DFT results

Within HSE06, O interstitial near the amorphous SiO2/amorphous InGaZnO4 interface (1.7 Å into the amorphous InGaZnO4 from interface 2, bonded to 1 O at charge +2, bonded to 1 Ga + 1 In + 1 Zn at charge -2) (remark: one site in one model; one charge is only metastable; the glass itself may hold the carrier; not converged with the cell's size; this method missed its lab check) is found to have a thermodynamic charge-state transition energy (0/-1) measured from the valence band top of amorphous InGaZnO4 of 2.68 eV, a conduction band minimum of amorphous InGaZnO4 minus the (0/-1) charge transition level of -0.05 eV, a thermodynamic charge-state transition energy (0/-1) measured from the valence band top of amorphous SiO2 of 3.84 eV and a conduction band minimum of amorphous SiO2 minus the (0/-1) charge transition level of 3.63 eV.
Within TASK, Al_Ga with added F near the a-Al2O3/a-InGaZnO4 interface (0.4 Å deep in a-InGaZnO4, measured from interface 1) (remark: one site in one model; a metastable level in HSE06; the glass itself may hold the carrier; includes a wider rearrangement of the stack; the same calculation in HSE06 missed its lab check) is found to have a thermodynamic charge-state transition energy (0/-1) measured from the valence band top of amorphous InGaZnO4 of 0.04 eV.
Within TASK, oxygen vacancy (V_O) close to the interface between amorphous HfO2 and amorphous InGaZnO4 (interface 2, depth 0.7 Å into a-HfO2, CN(Hf) = 2, CN(Zn) = 1) (remark: one site in one model; one charge is only metastable; a lower structure may be missing; the same calculation in HSE06 missed its lab check) is found to have a thermodynamic charge-state transition energy (+2/0) measured from the valence band top of amorphous InGaZnO4 of 3.00 eV.